Computed values

With GGA-PBEsol, we obtain for VTi₃C₂N₂ (P4mm, No. 99) (remark: doubtful) a phonon resistivity ρ_ph perpendicular to c at T = 300 K of 27.98 micro-ohm cm, a phonon-limited electrical resistivity ρ_c at 300 K of 105.6 micro-ohm cm and a λ_ep of 0.681.
Calculations on Pt5Ag3 (R-3m) (on the lattice of Pt5Pd3) with GGA-PBEsol yield a phonon resistivity ρ_ph perpendicular to c at T = 300 K of 5.587 micro-ohm cm, a phonon-limited electrical resistivity ρ_c at 300 K of 7.311 micro-ohm cm, a λ_ep of 0.205 and a conduction-electron mean free path at 300 K of 14.28 nm.
Calculations on V3W5 (P4/mmm) (on the lattice of Ta3W5) with GGA-PBEsol yield a phonon resistivity ρ_ph perpendicular to c at T = 300 K of 7.109 micro-ohm cm, a phonon-limited electrical resistivity ρ_c at 300 K of 9.709 micro-ohm cm, a λ_ep of 0.255 and a conduction-electron mean free path at 300 K of 12.72 nm.
With GGA-PBEsol, we obtain for Ru₅Ta (P6̄2m, No. 189) a phonon resistivity ρ_ph perpendicular to c at T = 300 K of 32.42 micro-ohm cm, a phonon-limited electrical resistivity ρ_c at 300 K of 23.24 micro-ohm cm, a λ_ep of 0.663 and a conduction-electron mean free path at 300 K of 2.997 nm.
With GGA-PBEsol, we obtain for MoIr3 (P63/mmc) a phonon resistivity ρ_ph perpendicular to c at T = 300 K of 13.70 micro-ohm cm, a phonon-limited electrical resistivity ρ_c at 300 K of 13.38 micro-ohm cm, a λ_ep of 0.369 and a conduction-electron mean free path at 300 K of 7.777 nm.
With GGA-PBEsol, we obtain for SrCaRu2Ge2 (P4mm) (remark: doubtful) a phonon resistivity ρ_ph perpendicular to c at T = 300 K of 49.84 micro-ohm cm, a phonon-limited electrical resistivity ρ_c at 300 K of 257.3 micro-ohm cm, a λ_ep of 0.193 and a conduction-electron mean free path at 300 K of 7.343 nm.
Calculations on CuNbGe (I4/mmm) with r²SCAN yield a phonon resistivity ρ_ph perpendicular to c at T = 300 K of 23.52 micro-ohm cm, a phonon-limited electrical resistivity ρ_c at 300 K of 25.87 micro-ohm cm, a λ_ep of 0.219 and a conduction-electron mean free path at 300 K of 12.15 nm.
Calculations on TaLaSi (P4/nmm, No. 129) with r²SCAN yield a phonon resistivity ρ_ph perpendicular to c at T = 300 K of 34.65 micro-ohm cm, a phonon-limited electrical resistivity ρ_c at 300 K of 79.16 micro-ohm cm, a λ_ep of 0.370 and a conduction-electron mean free path at 300 K of 5.939 nm.